| crystal | symmetry | case | method | result |
|---|---|---|---|---|
| Ta2WAu3 | P4/mmm | - | Meep, on r2SCAN | WGP extinction ratio at 365 nm 38.0 dB; wire-grid polarizer transmittance at 365 nm 64 % |
| Ag$_{2}$Sn | P$\bar{3}$m1 | - | r2SCAN+rVV10 | computed energy band gap 0.00 eV |
| Mn3TiO8 | P-1 | - | PBEsol+U | high-frequency dielectric constant ε$_{∞}$ 8.77; lowest zone-center optical phonon frequency 129 cm^-1; highest zone-centre phonon wavenumber with the longitudinal-optical (LO) correction 785 cm^-1; Δn(0) 2.24; lowest IR-active phonon frequency 129 cm^-1 |
| Sc4Tc2AlSi | P4/mmm | (101) surface | r2SCAN | E$_{vac}$ − E$_{F}$ 3.56 eV |